Calculated properties

Formula  Space group  Case  Method  Result
Ti2V3Rh  R-3m  -  GGA-PBEsol  lowest optical phonon frequency at Γ (imaginary shown as negative) 166.8 cm-1
Ge2 La2 Lu2 O1  I4/mmm, #139  -  SevenNet-0 (machine-learned potential)  lowest optical phonon frequency at Γ (imaginary shown as negative) -76.60 cm-1
Ni3 Pb4  C2/m, #12  -  MACE-MPA-0 (machine-learned potential)  lowest optical phonon frequency at Γ (imaginary shown as negative) 58.10 cm-1
Al2 Co1 Fe1 Ir2 Zr2  P-4m2, #115  -  MACE-MPA-0 (machine-learned potential)  lowest optical phonon frequency at Γ (imaginary shown as negative) 92.76 cm-1
C10H10Br4  P21/c, #14  at 6 GPa  rVV10  lowest optical phonon frequency at Γ (imaginary shown as negative) 42.89 cm-1
Fe4 Re1 V5  P4/mmm, #123  -  rVV10  lowest optical phonon frequency at Γ (imaginary shown as negative) 62.07 cm-1
Bi1 In2 Ni5  I4/mmm, #139  -  PET-OMat-S (machine-learned potential)  lowest optical phonon frequency at Γ (imaginary shown as negative) -68.65 cm-1
BaLaTi2O6  P4/mmm  -  SevenNet-l3i5 (machine-learned potential)  lowest optical phonon frequency at Γ (imaginary shown as negative) 43.87 cm-1
Co1 Cu1 Ni1 Sn2  P3m1, #156  -  MACE-MPA-0 (machine-learned potential)  lowest optical phonon frequency at Γ (imaginary shown as negative) 83.04 cm-1
Cl5 Na4 Tl1  Immm, #71  -  GGA-PBEsol  lowest optical phonon frequency at Γ (imaginary shown as negative) 26.81 cm-1; mean electronic dielectric constant ε∞ 3.056; directionally averaged long-wavelength refractive index 1.748
C3 S8  P-1, #2  at 3 GPa  r²SCAN+D3(BJ)  lowest optical phonon frequency at Γ (imaginary shown as negative) 54.12 cm-1
C2 Pd1 U2  I4/mmm, #139  -  GGA-PBEsol  lowest optical phonon frequency at Γ (imaginary shown as negative) 89.87 cm-1